Simulation summary

EAM (force field) predicts that tetragonal FeNi2 (I4/mmm) has an elastic constant C44 of 241.4 GPa, a Poisson's ratio (Hill average) of 0.284, a longitudinal speed of sound in a polycrystal of 7.125 km/s, a transverse speed of sound in a polycrystal of 3.913 km/s and an elastic Debye temperature of 593.4 K.